First-principles data

| formula | space group | system | functional | remark | theoretical energy band gap [eV] |
|---|---|---|---|---|---|
| K2MgH4 | I4/mmm | - | SCAN0 | - | 5.6 |
| W3MoS3Se5 | P3m1 | -2% biaxial strain in the (0001) plane | HISS | - | 1.3 |
| trigonal Ga₂AlBSb₄ | P3m1, trigonal | +2% equibiaxial strain in (0001), other strain components zero | DFT-HSE06 | - | 0.0 |
| monoclinic Ca₄Mg₂Sb₃As | Cm, monoclinic | - | DFT-PBEsol | - | 0.8 |
| tetragonal Ti₂NiAu | P4mm, tetragonal | - | HSEsol | - | 0.0 |
| rhombohedral CdAl₄As₄S | R3m, rhombohedral | biaxial ε∥ = +0.5%, (101̄0) plane | DFT-HSE06 | - | 2.2 |
| cubic Mn₂CoSn | F4̄3m, cubic | +2.4% [111] uniaxial strain | DFT-PBEsol | doubtful | 0.0 |
| rhombohedral MgLu₂SnO₆ | R3̄, rhombohedral | lattice fixed to that of MgLa₂SnO₆ | OFR2 | - | 3.5 |